First-principles data

At the DD-r2SCAN level, an interstitial Nb atom in diamond cubic silicon (Fd3̄m) (net spin 1 μB at charge 0 and 0 μB at charge -1) (remark: such values missed their lab check) shows an E(q = 0, Req of q = -1) − E(q = 0, Req of q = 0) of 0.07 eV, a HR factor, q = 0, starting at the q = -1 geometry of 2.9, an effective phonon energy ħΩ in charge state 0, along the 0/-1 configuration coordinate of 25 meV, an E(q = -1, Req of q = 0) − E(q = -1, Req of q = -1) of 0.07 eV, a HR factor, q = -1, starting at the q = 0 geometry of 2.6 and an effective phonon energy ħΩ in charge state -1, along the 0/-1 configuration coordinate of 27 meV. According to r2SCAN, a Cu atom occupying a Hf lattice site in monoclinic hafnium oxide (P2₁/c) (net spin 2 μB at charge -1 and 1 μB at charge -2, in a metastable form at charge -2) (remark: the spin is unsure; such values missed their lab check) has an E(q = -1, Req of q = -2) − E(q = -1, Req of q = -1) of 0.80 eV, a HR factor, q = -1, starting at the q = -2 geometry of 18, an effective phonon energy ħΩ in charge state -1, along the -1/-2 configuration coordinate of 36 meV, an E(q = -2, Req of q = -1) − E(q = -2, Req of q = -2) of 0.86 eV, a HR factor, q = -2, starting at the q = -1 geometry of 20 and an effective phonon energy ħΩ in charge state -2, along the -1/-2 configuration coordinate of 35 meV. According to DD-r2SCAN, a C atom occupying a Si lattice site paired with an interstitial H atom in beta-silicon nitride (net spin 0 μB at charge -1 and 1 μB at charge -2) (remark: it has rearranged away from the named sites; one charge is never the lowest (negative U); such values missed their lab check) has an E(q = -1, Req of q = -2) − E(q = -1, Req of q = -1) of 2.07 eV. At the HSE06 level, a Tc atom occupying a Ga lattice site in hexagonal gallium nitride (net spin 2 μB at charge +2 and 1 μB at charge +1) (remark: such values missed their lab check) shows an E(q = +2, Req of q = +1) − E(q = +2, Req of q = +2) of 0.54 eV, a HR factor, q = +2, starting at the q = +1 geometry of 11, an effective phonon energy ħΩ in charge state +2, along the +2/+1 configuration coordinate of 42 meV, an E(q = +1, Req of q = +2) − E(q = +1, Req of q = +1) of 0.53 eV, a HR factor, q = +1, starting at the q = +2 geometry of 11 and an effective phonon energy ħΩ in charge state +1, along the +2/+1 configuration coordinate of 41 meV.